First-principles data

| formula | symmetry | system | expt. | method | remark | result |
|---|---|---|---|---|---|---|
| hexagonal AlIn₂As₃ | P6₃22 | - | - | HISS | - | average volume per atom 21 Å^3/atom |
| monoclinic ordered PbSe₀.₂Te₀.₈ | C2/m | +2% (010) biaxial strain | - | PBEsol | without LO-TO splitting | highest-frequency Γ mode without LO–TO splitting 114 cm⁻¹ |
| orthorhombic Hf₂ZnN | Cmcm | - | - | PET-OMat-S (machine-learned potential) | without LO-TO splitting | highest-frequency Γ mode without LO–TO splitting 546 cm⁻¹ |
| hexagonal TiRuAs | P6̄2m | - | - | PBEsol | - | E_form -0.8 eV/atom |
| cubic Cs₂KRhF₆ | Fm3̄m | - | a = 9.049 Å (elpasolite, powder), density = 4.59 g/cm³ (elpasolite, powder) | r2SCAN | - | lattice parameter a 9.062 angstrom; crystallographic density D_x 4.658 g/cc; avg. NN distance r_NN 2.290 angstrom |
| tetragonal ordered In₀.₅Ga₀.₅Bi | P4̄m2 | constrained to the InGaSb₂ lattice | - | PBEsol | - | average DOS within approximately ±0.2 eV of the Fermi level 0.079 states/eV per atom |
| Cd3Hg5S6Se2 | P3m1 | - | - | r2SCAN+rVV10+SOC | - | E_form -0.5 eV/atom |
| rhombohedral ScZnAlO₄ | R3m | uniaxially strained by -2.4% along [0001] | - | rigid-ion Morse (force field) | - | elastic strain energy 3.771 meV per atom; σ_uniaxial (tensile > 0) -4.641 GPa |
| tetragonal La₂MgZnN | P4/mmm | - | - | PET-OMat-S (machine-learned potential) | - | bulk modulus 62 GPa |
| hexagonal Mo₃N | P6̄m2 | - | - | HSE06 | - | theoretical band-gap energy 0.0 eV |
| tetragonal BaMg₃La₂ | P4/mmm | - | - | PBEsol | - | product of resistivity and electron mean free path in the ab plane 18.02 10⁻¹⁶ Ω m²; out-of-plane (c-axis) ρλ product 23.07 10⁻¹⁶ Ω m²; ν (Hill average) 0.245; aggregate compressional wave velocity V_P 3.522 km s⁻¹; polycrystalline shear wave velocity 2.047 km s⁻¹; Θ_D (elastic) 211.7 K |
| rhombohedral Ga₂Al₂BAs₅ | R3m | - | - | PBEsol | without LO-TO splitting | highest-frequency Γ mode without LO–TO splitting 632 cm⁻¹ |
| rhombohedral Y₃ScC₂ | R3̄m | - | - | PBEsol | - | theoretical band-gap energy 0.0 eV |
| tetragonal RhPd₂In₃ | P4/mmm | - | - | SG4 | - | E_form -0.5 eV/atom |
| orthorhombic CaLaAu₄ | Imm2 | - | - | optB88-vdW | doubtful: it includes the strain energy of another functional's geometry | E_form -0.8 eV/atom |
| NbWPt2 | Pmmm | - | - | RPA@r2SCAN | - | E_form -0.4 eV/atom |